Computed values

HSE03 gives the (010) surface of Co2Ag3Al3 in Cm (4.3 Å film) (remark: doubtful: it includes the strain energy of another functional's geometry) a γ_surf of 1.30 J m⁻².